At the DFT-r2SCAN level, the neutral point defect V_Zr (site 1 of 2) in CaSc₂Zr₃N₆ (space group P1̄) (36 atoms/cell) shows an average outward movement of the atoms coordinating the defect site of 0.150 Å and a largest displacement of a host atom of 0.176 Å.
At the DFT-r2SCAN level, the neutral point defect V_Ag in MgY₃Ag₄ (space group P4/mmm) (32 atoms/cell) (remark: doubtful: the result may have an error that comes from the set-up or the analysis) shows an average outward movement of the atoms coordinating the defect site of -0.005 Å.